Computed values

[LDA] AgSr8Zn (Cmmm, orthorhombic) (remark: doubtful: it includes the strain energy of another functional's geometry): ΔE_mix vs. I4/mmm Sr4Zn and I4/mmm Sr4Ag = 4.835 meV per atom